crystal; symmetry; system; functional; cleaving energy [J m-2]
In2Te3; C2/m; sheet, 1 layer; r²SCAN+D3(BJ); 0.25